Calculated properties

According to rev-vdW-DF2, the Pt_2 cluster on a 1T-PtSe2 monolayer (most favorable adsorption geometry found, cluster unreacted with the surface) (remark: the same calculation in r2SCAN+rVV10 missed its lab check; rests on an intact structure that is metastable against reacting with the surface) has a binding energy per atom relative to isolated adatoms (positive = bound) of 0.30 eV, an energy cost of splitting off one atom as an isolated adatom of 0.60 eV and a per-atom energy with the bulk metal as zero of 2.39 eV.

According to rev-vdW-DF2, Fe_6 cluster on monolayer MoSe2 (most favorable adsorption geometry found, cluster unreacted with the surface) (remark: the same calculation in r2SCAN+rVV10 missed its lab check; rests on an intact structure that is metastable against reacting with the surface) has a binding energy per atom relative to isolated adatoms (positive = bound) of 1.23 eV, an energy cost of splitting off one atom as an isolated adatom of 2.23 eV, a per-atom energy with the bulk metal as zero of 1.95 eV, a binding energy per atom relative to free atoms (positive = bound) of 3.08 eV, a fragmentation energy into adsorbed clusters of 4 and 2 atoms of 3.07 eV and a fragmentation energy into adsorbed clusters of 3 and 3 atoms of 3.29 eV.

According to RPBE, a 2-atom Pd cluster on bare RuO2(110) (lowest form found, unreacted with the surface) (remark: the same calculation in r2SCAN+rVV10 missed its lab check; the slab's magnetism may be an artefact) has a binding energy per atom relative to isolated adatoms (positive = bound) of 0.22 eV, an energy cost of splitting off one atom as an isolated adatom of 0.44 eV and a binding energy per atom relative to free atoms (positive = bound) of 1.84 eV.

According to rev-vdW-DF2, W_2 supported on non-terminated Si(100) with a p(2×2) buckled-dimer structure (most favorable adsorption geometry found, cluster unreacted with the surface) (remark: the same calculation in r2SCAN+rVV10 missed its lab check; may include a change of the surface itself; the intact adatom is only metastable; rests on an intact structure that is metastable against reacting with the surface) has a binding energy per atom relative to isolated adatoms (positive = bound) of 0.45 eV and an energy cost of splitting off one atom as an isolated adatom of 0.91 eV.

At the RPBE level, the RuAl(110)-supported Co_5 cluster (bare support) (most favorable adsorption geometry found, cluster unreacted with the surface) (remark: the same calculation in r2SCAN+rVV10 missed its lab check) shows a binding energy per atom relative to isolated adatoms (positive = bound) of 0.31 eV, a per-atom energy with the bulk metal as zero of 0.60 eV, a binding energy per atom relative to free atoms (positive = bound) of 3.76 eV and a fragmentation energy into adsorbed clusters of 3 and 2 atoms of 1.07 eV.

At the rev-vdW-DF2 level, Rh_2 on OH-covered monoclinic HfO2(-111) (terminal OH: 2.3 nm⁻², bridging OH: 2.3 nm⁻²) (most favorable adsorption geometry found, cluster unreacted with the surface) (remark: the same calculation in r2SCAN+rVV10 missed its lab check; may include a change of the surface itself; rests on an intact structure that is metastable against reacting with the surface) shows a binding energy per atom relative to isolated adatoms (positive = bound) of 0.21 eV and an energy cost of splitting off one atom as an isolated adatom of 0.42 eV.

According to r²SCAN+rVV10, W_n (n = 3) on bare rutile-phase TiO2(110) (most favorable adsorption geometry found, cluster unreacted with the surface) (remark: this method missed its lab check; rests on an intact structure that is metastable against reacting with the surface; depends on the slab's thickness) has a binding energy per atom relative to isolated adatoms (positive = bound) of 1.16 eV, an energy cost of splitting off one atom as an isolated adatom of 1.79 eV, a per-atom energy with the bulk metal as zero of 3.27 eV and a binding energy per atom relative to free atoms (positive = bound) of 5.08 eV.

According to r²SCAN+rVV10, a 6-atom Au cluster on Mo(110), with half a layer of O in threefold hollows (2×1) (lowest form found, unreacted with the surface) (remark: this method missed its lab check; a larger cell may hold a lower, longer shape) has a binding energy per atom relative to isolated adatoms (positive = bound) of -0.01 eV, an energy cost of splitting off one atom as an isolated adatom of 0.14 eV, a per-atom energy with the bulk metal as zero of 0.50 eV, a binding energy per atom relative to free atoms (positive = bound) of 3.32 eV, a fragmentation energy into adsorbed clusters of 4 and 2 atoms of -0.33 eV and a fragmentation energy into adsorbed clusters of 3 and 3 atoms of -1.15 eV.